| Compound | Space group | Case | Functional | Remark | Result | experiment |
|---|---|---|---|---|---|---|
| α-Al2O3 | R-3c | C_Al defect, minimum-energy configuration at every charge state | DD-r2SCAN | not checked against measurements | acceptor ionization energy (-1/0) 6.39 eV; shift per unit pressure of the (0/-1) defect level measured from the valence band edge, ET − EV 12 meV/GPa; d[EC − ε(0/-1)]/dP 39 meV/GPa | - |
| cubic AlAs | - | Rh_Al defect | r2SCAN with HSE06 band edges | less sure for a partly filled d or f shell | acceptor ionization energy (-1/0) 1.39 eV; trap depth Ec − Et (-1/0) 0.70 eV | - |
| Si substituting for Hf in free-standing monolayer 1T-HfS2 | - | - | DFT-HSE06 | such values missed their lab check | acceptor ionization energy (-1/0) 1.98 eV; trap depth Ec − Et (-1/0) 0.20 eV; ε(0/-1) vs. vacuum -5.08 eV; trap level Et − Ev (-2/-1) 2.40 eV; trap depth Ec − Et (-2/-1) -0.22 eV; ε(-1/-2) vs. vacuum -4.65 eV | - |
| c-Si | - | Mn_i defect, minimum-energy configuration at every charge state | DFT-r2SCAN | - | trap level Et − Ev (0/+1) 0.47 eV; shift per unit pressure of the (+1/0) defect level measured from the valence band edge, ET − EV -23 meV/GPa; d[EC − ε(+1/0)]/dP 5 meV/GPa | Si (Fd-3m): defect level above the valence band 0.75 eV (for Mn, donor (0/+), interstitial) |
| zinc-blende GaAs | F-43m | Ge on As's site | DFT-HSE06 | spin-orbit coupling matters here, and is left out; may be too deep; not checked against measurements | acceptor ionization energy (-1/0) 0.18 eV; trap depth Ec − Et (-1/0) 1.18 eV | GaAs (zincblende, F-43m): defect level above the valence band 0.0404 eV (for Ge, acceptor, As site) |
| Ta on Mo's site beside O on S's site in free-standing monolayer 2H-MoS2 | - | - | DFT-HSE06 | such values missed their lab check | trap level Et − Ev (0/+1) -0.20 eV; donor ionization energy (0/+1) 2.42 eV; ε(+1/0) vs. vacuum -6.57 eV; acceptor ionization energy (-1/0) 0.79 eV; trap depth Ec − Et (-1/0) 1.44 eV; ε(0/-1) vs. vacuum -5.59 eV | - |
| monoclinic HfO2 | P21/c | interstitial Ti | G0W0 from r2SCAN + r2SCAN relaxation energies | a lower state may be missing; less sure for a partly filled d or f shell; an unsure finite-size correction; the host's gap may be too narrow; not converged with the cell's size; not checked against measurements | trap level Et − Ev (+3/+4) 2.42 eV; trap level Et − Ev (+2/+3) 3.35 eV | - |
| 4H-SiC | P63mc | Mg on Si's site next to a vacancy of C, on the hexagonal site of C and the quasi-cubic site of Si, net spin 1 μB at charge -1 and 0 μB at charge -2, in a metastable form at charge -1 | DD-r2SCAN | - | trap level Et − Ev (-2/-1) 3.06 eV; trap depth Ec − Et (-2/-1) 0.45 eV | - |
| rutile TiO2 | P42/mnm | interstitial C | DD-RSH-CAM | a lower state may be missing; this method missed its lab check | trap level Et − Ev (+3/+4) 3.16 eV; trap depth Ec − Et (+3/+4) 0.92 eV | - |
| diamond (C) | - | Ru_C defect, M_tot = 1 μ_B at q = +1, M_tot = 0 μ_B at q = 0 | HISS | this method missed its lab check | trap level Et − Ev (0/+1) 0.42 eV; donor ionization energy (0/+1) 5.60 eV | - |
| In-substitutional Na in freestanding ML InSe | - | - | DFT-HSE06 | the same atoms are lower as another defect; such values missed their lab check | acceptor ionization energy (-1/0) 1.49 eV; trap depth Ec − Et (-1/0) 0.78 eV; ε(0/-1) vs. vacuum -4.94 eV | - |
| β-Ga2O3 | - | v_O-N_O pair, minimum-energy configuration at every charge state | DD-r2SCAN | its two charges lie on unlike sites or axes; not checked against measurements | trap level Et − Ev (-1/+1) 3.89 eV; shift per unit pressure of the (+1/-1) defect level measured from the valence band edge, ET − EV -19 meV/GPa; d[EC − ε(+1/-1)]/dP 64 meV/GPa | - |